Computed values

| crystal | case | functional | remark | result |
|---|---|---|---|---|
| amorphous gallium-zinc oxide (1:1 Ga:Zn) | Zn atom (neighbours O at 1.95, 1.96 and 2.15 Å; H at 1.64 Å; nearest metal Ga at 2.81 Å; 1.64 Å from the defect) at an O vacancy holding one H (charge -1; as H on metal; the missing O was bonded to 2 Ga and 2 Zn; nearest metals Ga at 1.5 Å, Ga at 1.6 Å, Zn at 1.9 Å, Zn at 2.4 Å and Zn at 2.9 Å) | LAK on r2SCAN geometries | such values missed their lab check; a learned potential made the glass; metals trap two of the electrons, and in HSE06 such forms are almost never as stable as charge +1 | C_Q(⁶⁷Zn) 22.1 MHz; asymmetry parameter η of the electric field gradient tensor 0.12 |
| amorphous InGaZnO4 of low density (4.75 g/cm³) | Zn atom (bonded to 4 O at 1.90 to 2.03 Å), defect-free, quenched sample 2 | r2SCAN with semicore states | such values missed their lab check; a learned potential made the glass | C_Q(⁶⁷Zn) 20.0 MHz |
| amorphous In-Zn oxide (In:Zn = 1:5) | Zn atom (bonded to 5 O; 3.91 Å from the defect) at an O vacancy (charge 0; the missing O was bonded to 4 Zn; nearest metals Zn at 1.5 Å, Zn at 1.8 Å, Zn at 2.0 Å, Zn at 2.4 Å and Zn at 3.2 Å) | DFT (r2SCAN) | such values missed their lab check; a learned potential made the glass | C_Q(⁶⁷Zn) 14.9 MHz; asymmetry parameter η of the electric field gradient tensor 0.81 |
| In-Ga-Zn oxide (amorphous, 2:1:1 metal atomic ratio) | Zn atom (bonded to 4 O at 1.88 to 2.02 Å), defect-free, melt-quenched sample 5 | LAK on r2SCAN geometries | such values missed their lab check; a learned potential made the glass | C_Q(⁶⁷Zn) 16.0 MHz |
| In-Ga-Zn oxide (amorphous, 1:1:4 metal atomic ratio) | Zn atom (bonded to 3 O; to 4 O without the defect; 2.29 Å from the defect) at an O vacancy (charge +2; the missing O was bonded to 1 Ga and 3 Zn; nearest metals Zn at 1.8 Å, Zn at 2.3 Å, Zn at 2.3 Å, Ga at 2.3 Å and Ga at 3.2 Å) | DFT (r2SCAN) | such values missed their lab check; a learned potential made the glass; includes a lasting rearrangement of the glass | C_Q(⁶⁷Zn) 51.8 MHz; asymmetry parameter η of the electric field gradient tensor 0.34 |
| amorphous indium-zinc oxide (1:3 In:Zn) | Zn atom (bonded to 4 O; 3.95 Å from the defect) at an O vacancy (charge 0; the missing O was bonded to 1 In and 3 Zn; nearest metals Zn at 1.7 Å, Zn at 1.9 Å, In at 2.2 Å, Zn at 2.4 Å and Zn at 3.1 Å) | DFT (r2SCAN) | such values missed their lab check; a learned potential made the glass; it may ionize in a larger cell | C_Q(⁶⁷Zn) 20.0 MHz; asymmetry parameter η of the electric field gradient tensor 0.88 |
| In-Ga-Zn oxide (amorphous, 4:2:3 metal atomic ratio) | Zn atom (bonded to 4 O; 3.79 Å from the defect) at an O vacancy holding one H (charge +1; as H on metal; the missing O was bonded to 2 In and 2 Zn; nearest metals Zn at 1.8 Å, Zn at 1.9 Å, In at 2.0 Å, In at 2.6 Å and In at 3.7 Å) | HSE06 on r2SCAN geometries | such values missed their lab check; a learned potential made the glass | C_Q(⁶⁷Zn) 34.9 MHz |
| amorphous In-Ga-Zn oxide (In:Ga:Zn = 1:1:2) | Zn atom (bonded to 4 O at 1.89 to 2.22 Å), defect-free, quenched sample 5 | LAK on r2SCAN geometries | such values missed their lab check; a learned potential made the glass; the sign means little, as η is near 1 | C_Q(⁶⁷Zn) -29.7 MHz |
| amorphous indium-zinc oxide (2:1 In:Zn) | Zn atom (bonded to 4 O at 1.91 to 2.07 Å), defect-free, melt-quenched sample 2 | HSE06 on r2SCAN geometries | such values missed their lab check; a learned potential made the glass; the sign means little, as η is near 1 | C_Q(⁶⁷Zn) -28.2 MHz |
| In-Ga-Zn oxide (amorphous, 2:1:2 metal atomic ratio) | Zn atom (bonded to 5 O; to 6 O without the defect; 2.81 Å from the defect) at interstitial H (charge +1; as a hydroxyl; nearest metals In at 2.5 Å, In at 2.7 Å, In at 2.8 Å, Zn at 2.8 Å and In at 2.9 Å) | HSE06 on r2SCAN geometries | such values missed their lab check; a learned potential made the glass; includes a lasting rearrangement of the glass | C_Q(⁶⁷Zn) -32.2 MHz |
| In-Ga-Zn oxide (amorphous, 2:1:3 metal atomic ratio) | Zn atom (bonded to 5 O; 3.56 Å from the defect) at an O vacancy holding one H (charge +1; as H on metal; the missing O was bonded to 2 In and 2 Zn; nearest metals In at 1.9 Å, Zn at 1.9 Å, In at 2.4 Å, Zn at 2.4 Å and Zn at 3.7 Å) | LAK on r2SCAN geometries | such values missed their lab check; a learned potential made the glass | C_Q(⁶⁷Zn) 14.6 MHz |
| In-Ga-Zn oxide (amorphous, 1:3:2 metal atomic ratio) | Zn atom (neighbours O at 1.91, 1.94, 1.96 and 2.32 Å; nearest metal Ga at 2.82 Å; 2.35 Å from the defect) at interstitial H (charge +1; as a hydroxyl; nearest metals Zn at 2.4 Å, Zn at 2.5 Å, Ga at 2.6 Å, Zn at 2.7 Å and In at 2.7 Å) | HSE06 on r2SCAN geometries | such values missed their lab check; a learned potential made the glass | C_Q(⁶⁷Zn) 31.9 MHz; asymmetry parameter η of the electric field gradient tensor 0.45 |